TASK on r2SCAN geometries gives InGaZnO4 (R3m) with Hf on 6.25% of the In sites (7.7×10²⁰ cm⁻³) (crystal with Ga and Zn in separate layers, periodic array of neutral dopants, at the undoped r2SCAN lattice, site symmetry 3m, no spin-orbit coupling) (remark: the same calculation in HSE06 missed its lab check; another form is close in energy, and other methods may prefer it) a cc component of the optical mass tensor for undoped host bands rigidly filled to the same electron density of 0.414 mₑ and a rigid-band optical mass m*_opt perpendicular to c of the undoped crystal at matched electron density of 0.396 mₑ.
transition-state theory on HSE06-D3(BJ)//r2SCAN+rVV10 predicts that the reaction O-Sn(NMe2)3* + NH2 → O-Sn(NMe2)2(NMeCH2)* + NH3 (hydrogen abstraction by a radical; following O-H* + Sn(NMe2)4 → O-Sn(NMe2)3* + HNMe2; the grafted Sn is bonded to one O of the surface) on silanol-terminated SiO2(101) in the α-cristobalite structure, α_OH = 4.9 OH/nm² (single silanols only) (1.63 nm² slab cell) (remark: not checked against measurements; a lower path may exist; depends on whether the radical takes a hydrogen bond) has a lg(r/s⁻¹) per free surface site, gas → TS, 1 Torr, 100 °C of 3.6, a lg(r/s⁻¹) per free surface site, gas → TS, 1 Torr, 200 °C of 3.5, a lg(r/s⁻¹) per free surface site, gas → TS, 1 Torr, 300 °C of 3.5 and a lg(r/s⁻¹) per free surface site, gas → TS, 1 Torr, 400 °C of 3.5.